DFT results

tetragonal ordered MgGe0.5Si0.5P2 (I-4, No. 82), 10 GPa / DFT-PBEsol (remark: doubtful: the gap is so narrow that the bands may be inverted) / directional harmonic mean hole mass ⟨1/mh*⟩⁻¹ 1.657 mₑ
hexagonal ordered Mo0.5W0.5Te2 (P-6m2, No. 187) / DFT (LDA) (remark: doubtful) / directional harmonic mean hole mass ⟨1/mh*⟩⁻¹ 1.203 mₑ
MgCdW2O8 (P2) / DFT-PBE (remark: doubtful) / directional harmonic mean hole mass ⟨1/mh*⟩⁻¹ 2.425 mₑ
tetragonal Ge2 N4 Si1 (I-42d, No. 122), biaxially strained by -1% in the (001) plane / DFT-PBEsol (remark: doubtful) / directional harmonic mean hole mass ⟨1/mh*⟩⁻¹ 1.400 mₑ
orthorhombic In1 N3 Sc2 (Immm, No. 71) / DFT (LDA) (remark: doubtful) / directional harmonic mean hole mass ⟨1/mh*⟩⁻¹ 0.546 mₑ
monoclinic Cd1 Mg2 O4 Sn1 (Pm, No. 6), 2 GPa / DFT (LDA) / directional harmonic mean hole mass ⟨1/mh*⟩⁻¹ 0.520 mₑ
trigonal Al1 As1 In2 P2 (P3m1, No. 156), biaxially strained by -3% in the (0001) plane / DFT-PBE / directional harmonic mean hole mass ⟨1/mh*⟩⁻¹ 0.173 mₑ / strain energy 20.61 meV per atom / average in-plane stress (tensile positive) -4.478 GPa
tetragonal Cl3 K2 Na1 (I4/mmm, No. 139), biaxially strained by -3% in the (001) plane / WC / directional harmonic mean hole mass ⟨1/mh*⟩⁻¹ 1.732 mₑ